DFT results

When an O atom (neighbours Ga at 1.83 Å (which has 4 O), Ga at 1.88 Å (4 O), Zn at 2.06 Å (4 O); 2.06 Å from the defect) at an O vacancy (charge +2; the missing O was bonded to 3 Ga; nearest metals Ga at 2.1 Å, Ga at 2.1 Å, Ga at 2.6 Å, Ga at 2.8 Å and Zn at 2.9 Å) in a-GaZnO (Ga:Zn = 2:1) is calculated with HSE06 ΔSCF on r2SCAN geometries (remark: not checked against measurements; a learned potential made the glass; without the cell's charged background, about 0.2 eV higher per unit of positive charge), the XPS chemical shift ΔEb of the O 1s level relative to its mean in the defect-free film is 0.40 eV.